Computed values

The ligand transfer F* + Ga(CH3)3 → CH3* + GaF(CH3)2, which hands CH3 to a top Hf atom (originally bonded to 5 F and 1 O) on amorphous HfO$_{2}$ film surface carrying 6.7 fluorine atoms per nm² (1.19 nm² surface cell) was studied in r2SCAN+rVV10 (remark: one patch of a glass that a learned potential made; the saddle may be that of another motion; the surface is metastable, as it has a lower form), where its r(C-Hf) at the TS, bond formed equals 2.24 angstrom, its r(Ga-F) at the TS, bond formed equals 1.79 angstrom, its Ga-C separation at the saddle point (bond broken in the reaction) equals 2.80 angstrom, its F-Hf separation at the saddle point (bond broken in the reaction) equals 3.50 angstrom and its lower bound on the imaginary-mode wavenumber of the transition state equals 26 1/cm.